First-principles data

- HNMe2 adsorbed on bare rutile TiO2(110), coverage 0.87 per nm², intact: ωB97M-V//r2SCAN+rVV10 (remark: depends on the slab's thickness) adsorption energy E_ads (negative = exothermic) -1.82 eV
- CH3CH2CHCH2 adsorbed on Ru(10-11): optB88-vdW//rev-vdW-DF2 (remark: the same calculation in rev-vdW-DF2 missed its lab check) E_ads (negative if bound) -1.63 eV, ΔEf [CH4(g)/H2(g) reference] 1.80 eV
- SO2 on an amorphous HfO2 film surface with [OH] = 6.7 nm⁻², coverage 0.84 per nm², intact: HSE06-D3//r2SCAN+rVV10 (remark: not checked against measurements; distant slab atoms move, so it may depend on the cell's size; one small patch, and a learned potential made the glass) adsorption energy E_ads (negative = exothermic) -1.30 eV
- cyclo-C(CH3)CH2CH2CHCHCH adsorption structure on Mo(110): RPBE//rev-vdW-DF2 (remark: the same calculation in rev-vdW-DF2 missed its lab check) E_ads (negative if bound) -0.74 eV, ΔEf [CH4(g)/H2(g) reference] 7.13 eV
- acetone adsorbed on amorphous SiO2 with 2.1 OSiMe3 and 2.1 OH per nm², coverage 0.69 per nm², intact: r2SCAN+rVV10 (remark: not checked against measurements; distant slab atoms move, so it may depend on the cell's size; one small patch, and a learned potential made the glass; the surface is metastable, as it has a lower form; at best metastable, as a reacted form is lower in r2SCAN+rVV10) adsorption energy E_ads (negative = exothermic) -0.71 eV
- H2O adsorbed on Cu(100), with half a layer of Cl in fourfold hollows (c(2×2)), coverage 0.99 per nm², intact: rev-vdW-DF2 (remark: not checked against measurements) adsorption energy E_ads (negative = exothermic) -0.14 eV
- CoCp(CO)2 adsorbed on 4H-SiC(0001), with one OH on each top Si atom, coverage 1.02 per nm², intact: RPBE-D3//r2SCAN+rVV10 (remark: not checked against measurements; an idealized termination) adsorption energy E_ads (negative = exothermic) -0.53 eV
- Si3H8 adsorbed on the Si-terminated (10-11) surface of hexagonal MoSi2: rev-vdW-DF2 (remark: this method missed its lab check) E_ads (negative if bound) -0.52 eV, ΔEf [SiH4(g)/H2(g) reference] -0.36 eV
- CH3CH2CH2CH3 on Si-terminated CoSi2(111): RPBE//rev-vdW-DF2 (remark: the same calculation in rev-vdW-DF2 missed its lab check) E_ads (negative if bound) 0.19 eV, ΔEf [CH4(g)/H2(g) reference] 2.57 eV
- atomic Br adsorbed on Si-terminated C54-TiSi2(111) precovered with 17.6 Si per nm², 1.36 nm² cell: r2SCAN+rVV10//rev-vdW-DF2 (remark: the same calculation in rev-vdW-DF2 missed its lab check on clean surfaces; the surface itself rearranges; the layer rearranges into a lower form than its reference; the layer has a lower arrangement that the search missed; the search may have missed a lower arrangement of the layer) E_ads (negative if bound) -3.45 eV, change in adsorption energy relative to the clean surface (positive = weaker binding) -0.55 eV
- AlH3(N(CH3)3) adsorbed on Al-terminated θ-CuAl2(001) precovered with 2.2 acac per nm², 1.83 nm² cell, acac: acetylacetonate: optB88-vdW//rev-vdW-DF2 (remark: the same calculation in rev-vdW-DF2 missed its lab check on clean surfaces; the surface itself rearranges; the layer rearranges into a higher form than its reference, and a lower one may exist; the layer has a lower arrangement that the search missed) E_ads (negative if bound) -1.55 eV
- hexafluorobutadiene adsorbed on β-Si3N4(0001) with 6.0 NH2 and 6.0 NH per nm², coverage 0.67 per nm², intact: r2SCAN+rVV10 (remark: not checked against measurements) adsorption energy E_ads (negative = exothermic) -0.44 eV
- Ge(OEt)4 adsorbed on hydroxylated α-Al2O3(0001), with 15.3 bridging OH per nm², coverage 0.73 per nm², intact: HSE06-D3//r2SCAN+rVV10 (remark: not checked against measurements) adsorption energy E_ads (negative = exothermic) -1.25 eV
- acetone adsorbed on hydroxylated monoclinic ZrO2(-111), with 4.5 bridging OH per nm², coverage 0.75 per nm², intact: rev-vdW-DF2//r2SCAN+rVV10 (remark: not checked against measurements; a bond of the surface opens) adsorption energy E_ads (negative = exothermic) -1.15 eV
- O2 on the N/Ti-terminated (100) surface of TiN: rev-vdW-DF2 (remark: this method missed its lab check) E_ads (negative if bound) -3.03 eV, ΔEf [H2O(g)/H2(g) reference] 1.82 eV
- (CH3)3CNH2 adsorbed on Rh(111): rev-vdW-DF2 (remark: this method missed its lab check) E_ads (negative if bound) -1.44 eV, formation energy relative to CH4(g), NH3(g) and H2(g) 1.16 eV